Computed values

Calculations on MoSiC₂ in R3m with optB88-vdW yield an E_f of 0.22 eV/atom.
Calculations on Nb₂S₅ in I4/mmm with WC yield an E_f of -0.54 eV/atom.
Calculations on BaSrHfTiO6 in F-43m with SCAN yield an E_f of -3.63 eV/atom.
Calculations on Ge₂Al₂S₅ in P3̄m1 with rev-vdW-DF2 yield an E_f of -0.77 eV/atom.
With PBE+U, we obtain for Mn11ZnO16 in C2 an E_f of -2.04 eV/atom.
With PBE+D3(BJ), we obtain for AuGaBr₄ in C2/m an E_f of -0.63 eV/atom.
With PBEsol, we obtain for CaMnSSe in R3m (remark: not the ground state) an E_f of -1.21 eV/atom.
Calculations on Mg2TeSe in P-6m2 with revTPSS (remark: doubtful: it includes the strain energy of another functional's geometry) yield an E_f of -1.10 eV/atom.
With PET-OMat-S (machine-learned potential), we obtain for Ti₃NbN₄ in R3̄m an E_f of -1.57 eV/atom.
Calculations on Hf₂TiCN₂ in I4mm with MACE-MPA-0 (machine-learned potential) yield an E_f of -1.56 eV/atom.
Calculations on Ca₂CuBiO₄ in P4/mmm with MACE-MPA-0 (machine-learned potential) yield an E_f of -1.71 eV/atom.
With PBEsol, we obtain for MgZnO2 in Cm an E_f of -2.08 eV/atom.